DFT results

compound & space group & method & static permittivity & lab value \\
\hline
NaBrO3 & P213 & HSE06+D3 & 6 & static permittivity 5.7 (298 K, unclamped, at 1 kHz) \\